Computed values

Compound; Space group; Case; Functional; Remark; Surface energy σ [J/m2]
ZnSiO₃; #12; (100) surface, t_film = 17.6 Å; DFT (r2SCAN); doubtful: it includes the strain energy of another functional's geometry; 1.92